DFT-PBEsol predicts that hexagonal V₄In₃ (P6/mmm) (fixed Ti₄In₃ cell) (remark: doubtful) has a spin polarization near the Fermi level of 28.14 % and a largest atomic spin magnetic moment of 1.480 Bohr magnetons.

DFT-r2SCAN predicts that cubic VPd₃ (Pm3̄m) has a spin polarization near the Fermi level of 59.69 %, a highest zone-center phonon frequency of the computed cell of 246.7 cm^-1 and a largest atomic spin magnetic moment of 1.676 Bohr magnetons.